Calculated properties

At the ωB97X-D3(BJ) level, the transition state for conversion of Sn(CH3)F3 and HF into SnF4 and CH4 by homogeneous vapor-phase protonolysis (singlet path) shows a d(Sn–C) of the breaking bond of 2.29 Å, an order of the breaking tin-carbon bond from Mayer analysis of 0.70, a d(H–F) of the breaking bond of 1.23 Å, an order of the breaking hydrogen-fluorine bond from Mayer analysis of 0.36, a length of the forming Sn–F bond of 2.09 Å and a Mayer's bond order for the nascent tin-fluorine bond of 0.48.
According to ωB97X-D3(BJ), the transition state for conversion of Sn(CH3)2I2 and HI into Sn(CH3)I3 and CH4 by homogeneous vapor-phase protonolysis (singlet path) has a d(Sn–C) of the breaking bond of 2.29 Å, an order of the breaking tin-carbon bond from Mayer analysis of 0.70, a d(H–I) of the breaking bond of 1.95 Å, an order of the breaking hydrogen-iodine bond from Mayer analysis of 0.49, a length of the forming Sn–I bond of 3.23 Å and a Mayer's bond order for the nascent tin-iodine bond of 0.35.